DFT results

1. (110)-oriented MgGe2O5 surface [C2/c], O termination above MgGeO: r²SCAN energy of filled surface states above the top of the valence band 0.37 eV, bulk CBM minus lowest unoccupied surface-state energy 0.31 eV, azimuthally averaged tensile surface stress 0.6 N/m
2. low quartz (SiO2), complex formed by a C substitutional on Si and a Na interstitial: HSE06 (remark: the host may rearrange around C_Si–Na_i(-1); the host may rearrange around C_Si–Na_i(-2); some electrons of C_Si–Na_i(-2) may be the host's own; C_Si–Na_i can rearrange into a lower defect) (-/2-) defect level above the top of the valence band 7.35 eV, (-/2-) defect level below the bottom of the conduction band 0.43 eV
3. (10-10)-oriented K6MnS4 surface [P63mc], K termination above 2 K, from the bulk band edges: HSE06 valence band maximum below the vacuum level 3.02 eV
4. Zr4NiP [P4/mcc], (001) surface, ending in half a plane of NiP over 4 Zr: r²SCAN azimuthally averaged tensile surface stress 1.1 N/m
5. wurtzite AlSb [P63mc], Te substitutional on Sb: HSE06 (remark: further charges may be stable) (+/-) defect level above the top of the valence band 1.58 eV, (+/-) defect level below the bottom of the conduction band 0.06 eV
6. (100)-oriented KGdPdO3 surface [C2/m], O termination above GdO: r²SCAN surface energy σ 0.75 J m-2
7. (11-2)-oriented (H3O)2ZrF6 surface [C2/c], F termination above H: r2SCAN+rVV10 azimuthally averaged tensile surface stress 0.3 N/m
8. SrPb [Cmcm], (001) surface, ending in half a plane of SrPb over SrPb: r²SCAN surface energy σ 0.63 J m-2